First-principles data

r2SCAN with HSE06 band edges run on Ba2HfO4 (I4/mmm), interstitial O, in the growth that favours it most finished: energy of formation for net charge 0 with the electron chemical potential at the VBM = 1.57 eV, energy of formation for net charge -1 with the electron chemical potential at the VBM = 4.38 eV, energy of formation for net charge -2 with the electron chemical potential at the VBM = 6.52 eV
r2SCAN+rVV10 run on rhombohedral CdAl4Sb4S(11-20) surface (R3m), top layer CdAl4Sb4S, then CdAl4Sb4S, from the bulk band edges finished: E_vac − E_CBM = 4.06 eV